Calculated properties

Task: estimate the HISS result for a sheet of TaMoS3Se (Cm) (2 layers).
Answer: calculated bandgap 0.0 eV

Task: estimate the HISS result for the (11-20) surface plane of MgPbS3Sn (P3m1) (4.0 Å slab).
Answer: calculated bandgap 3.3 eV

Q: What does HSE06 give for NbNi2Rh (Pmmn)?
A: The calculated bandgap is 0.0 eV.

Task: estimate the r2SCAN+rVV10 result for NiPSe3 (C2/m) (remark: not the ground state).
Answer: calculated bandgap 0.4 eV
In the lab, it shows an optical gap of 1.2 eV.

Task: estimate the HSE06 result for MgSc5Zn4 (P4/mmm).
Answer: calculated bandgap 0.0 eV

Task: estimate the r²SCAN result for the (110) surface plane of Li2NaSb (Fm-3m) (12.0 Å slab).
Answer: calculated bandgap 1.1 eV

Q: What does optPBE-vdW give for BaBi2MgO5 (Immm)?
A: The calculated bandgap is 1.7 eV.

Task: estimate the rev-vdW-DF2 result for the (010) surface plane of C5Hf3NbV (Imm2) (9.0 Å slab).
Answer: calculated bandgap 0.0 eV

Q: What does HSE06 give for the (110) surface plane of AlMgNiRu (F-43m) (16.8 Å slab)?
A: The calculated bandgap is 0.0 eV.

Q: What does PBEsol give for the (11-20) surface plane of SeZn (R3m) (8.0 Å slab)?
A: The calculated bandgap is 2.1 eV.
As measured, bulk SeZn (F-43m) has a band gap of 2.6 eV (0 K).

Task: estimate the HSE06 result for the (100) surface plane of wurtzite-derived Mg2N3Sb (Cmc21) (10.3 Å slab).
Answer: calculated bandgap 2.7 eV

Q: What does HSE06 give for a slab cut parallel to the (100) plane of AlCuZn2 (approximately 9 Å thick, indexed in the ordered unit cell, with In on the outermost Al sites)?
A: The calculated bandgap is 0.0 eV.

Task: estimate the HSE06 result for Ag6AuCuSc4 (I4mm).
Answer: calculated bandgap 0.0 eV

Q: What does HSEsol give for a two-dimensional crystal of AsCuF5 (C2/c) (1-layer-thick film) (remark: not the ground state)?
A: The calculated bandgap is 3.6 eV.

Task: estimate the mBEEF result for AsGaIn2Sb2 (F222).
Answer: calculated bandgap 0.0 eV

Task: estimate the HSE06 result for the (110) surface plane of Co2MgNb (P4/mmm) (4.3 Å slab).
Answer: calculated bandgap 0.0 eV